DFT results

Y3Cu2Au (space group P4/mmm)
functional: HSE06
E_form: -0.47 eV/atom

FeSbO4 (space group I4_1md), moments aligned ferromagnetically
functional: mBEEF
remark: doubtful: it includes the strain energy of another functional's geometry
E_form: -1.56 eV/atom

ScB3N4 (space group Cm)
functional: RPA@r²SCAN
E_form: -0.97 eV/atom

Sr2Se3 (space group P-1)
functional: rMS-RPBEl
E_form: -1.56 eV/atom

HfNbS3Te (space group P3m1)
functional: HSE06
remark: doubtful: it includes the strain energy of another functional's geometry
E_form: -1.14 eV/atom

Mg2KBO3F2 (space group R32)
functional: r²SCAN+D3(BJ)
remark: doubtful: it includes the strain energy of another functional's geometry
E_form: -3.01 eV/atom

BeS (space group P4_2/mnm)
functional: rVV10
remark: doubtful: it includes the strain energy of another functional's geometry
E_form: -1.15 eV/atom
experiment: BeS (F-43m): formation enthalpy -56.1 kcal/mol (298 K)

SrAgAs (space group I41md)
functional: HSE06
E_form: -0.82 eV/atom

SnAu2InBi (space group P3m1)
functional: MACE-MPA-0 (machine-learned potential)
E_form: -0.06 eV/atom

HfPdCu (space group I4mm)
functional: LDA
remark: doubtful: it includes the strain energy of another functional's geometry
E_form: -0.54 eV/atom

ThLi2N2 (space group P-3m1)
functional: HSE06
E_form: -1.11 eV/atom

SiSeS (space group P4/mbm)
functional: HSE06
E_form: 0.33 eV/atom